Calculated properties

Within r2SCAN, Ag2Ga3Al4 [C2/m] is found to have a field gradient Vzz (Ag) of -2.07 ×10²¹ V/m² and a field gradient's asymmetry (Ag) of 0.63.
CaTiS₃ [Pnma] was studied in HSE06, where its calculated least direct gap equals 1.03 eV and its calculated band gap with spin-orbit coupling equals 1.01 eV.
Within r2SCAN, Na₂PbP₂O₇ [P-1] is found to have an elastic constant (C24) of 2.2 GPa, an elastic constant (C25) of -0.9 GPa, an elastic constant (C26) of -0.7 GPa, an elastic constant (C34) of 2.8 GPa, an elastic constant (C35) of -2.5 GPa and an elastic constant (C36) of 14.1 GPa.
Fr₂NaCuF₆ [Fm-3m] was studied in r2SCAN, where its nearest neighbours (Cu–F) equals 1.92 Å, its nearest neighbours (Na–F) equals 2.48 Å and its nearest neighbours (Fr–F) equals 3.13 Å.
Within r2SCAN, La₂Rh₄AlSi₃ [P-4m2] is found to have a nearest neighbours (Rh–Si) of 2.44 Å, a nearest neighbours (Rh–Al) of 2.49 Å and a nearest neighbours (La–Rh) of 3.18 Å.
Within r²SCAN+rVV10, As2TeSe6 [C2/m] is found to have a unscreened plasma energy of free electrons of 3.73 eV, a least unscreened plasma energy over polarisations of 3.17 eV, a lowest plasmon of 7.90 eV, a sunlight absorbed by an opaque piece of 57 %, a daylight through a 10 nm film of 24 % and a width of hyperbolic range of 0.00 eV.
Rh₄SnAs₃ [Pm] was studied in r2SCAN, where its shear modulus equals 63.0 GPa, its Young's modulus equals 167 GPa, its Poisson ratio equals 0.33, its density equals 9.63 g/cm³, its hydrostatic bulk modulus equals 162 GPa and its universal anisotropy index equals 0.43.
SrLaN4 [C2] was studied in r2SCAN, where its elastic constant (C46) equals 23.5 GPa.
Mg₄Ga [Imma] was studied in r2SCAN, where its reflectance (450 nm) equals 87 %, its reflectance (550 nm) equals 85 %, its reflectance (633 nm) equals 84 % and its reflectance (650 nm) equals 84 %.
Tl₂ReBr₆ [P-1] was studied in r²SCAN+rVV10, where its net magnetic moment equals 0.00 μB per atom.
CsRb₂CeI₈ [P2/m] was studied in r²SCAN+rVV10, where its volume equals 43.9 Å³ per atom.
Within r²SCAN+U shifted to the HSE06 gap, NiSnTeO6 [P-31c] is found to have a refractive index at 589 nm (across c) of 2.12 and a refractive index at 589 nm (along c) of 2.06.
C2H8NO3P [P212121] was studied in r²SCAN+rVV10, where its mean Bader basin volume (C) equals 9.4 Å³, its mean Bader basin volume (H) equals 4.4 Å³, its mean Bader basin volume (P) equals 3.5 Å³, its mean Bader basin volume (O) equals 17.7 Å³ and its mean Bader basin volume (N) equals 13.2 Å³.
Within r2SCAN, Y₁₂Pd₆Bi [Im-3] is found to have a calculated band gap with spin-orbit coupling of 0.00 eV.
MnFeF₄ [P2₁/c] was studied in r²SCAN+U, where its elastic constant (C46) equals -21.3 GPa.
SrRu2Ge2 [Fddd] was studied in r2SCAN, where its volume equals 20.5 Å³ per atom.
Within r2SCAN, K₄IrO₄ [C2/m] is found to have an electron density of states mass of 16 m_e, an effective density of conduction states at 300 K of 1.6e+21 per cm³, a distance to the next conduction band of its spin of 0.00 eV, a hole mass of 27 m_e, a hole density of states mass of 15 m_e and an effective density of valence states at 300 K of 1.4e+21 per cm³.
Within r2SCAN, InNb₃O₉ [P2₁] is found to have an electron mass (at 21° from a) of 0.77 m_e, an electron mass (at 10° from [101]) of 1.3 m_e and an electron mass (along b) of 2.5 m_e.
ScTaPt2 [Amm2] was studied in r2SCAN, where its mean Bader basin volume (Sc) equals 9.9 Å³, its mean Bader basin volume (Ta) equals 14.2 Å³ and its mean Bader basin volume (Pt) equals 22.3 Å³.
Rb3GaSb2 [Ibam] was studied in r²SCAN+rVV10, where its elastic constant (C11) equals 18.4 GPa, its elastic constant (C12) equals 11.4 GPa, its elastic constant (C13) equals 6.7 GPa, its elastic constant (C22) equals 29.0 GPa, its elastic constant (C23) equals 9.0 GPa and its elastic constant (C33) equals 36.2 GPa.
Tl₅CmS₄ [C2/m] was studied in r²SCAN+rVV10 shifted to the HSE06 gap, where its refractive index at long wavelengths equals 3.04, its electronic permittivity equals 9.23, its refractive index at 589 nm equals 3.97, its birefringence at long wavelengths equals 0.111, its birefringence at 589 nm equals 0.524 and its onset of direct absorption at 1 per μm equals 1.89 eV.
BaCa₂Ag [Immm] was studied in r2SCAN, where its calculated band gap equals 0.00 eV.
Ba2NpN3 [Cmme] was studied in r2SCAN, where its net magnetic moment equals 0.00 μB per atom.
C₁₆H₉MnO₆ [P-1] was studied in HSE06, where its calculated band gap equals 3.54 eV.